[WOF$_5$(OH)]3- (solvent: water) (pentagonal bipyramidal, doublet) was studied in B3LYP-D4/C-PCM with no outer waters, where its shortest bonded W–F distance equals 2.004 Å, its W–F bond length (max) equals 2.124 Å, its W–oxo bond length equals 1.836 Å and its W–O(hydroxo) bond length equals 2.019 Å.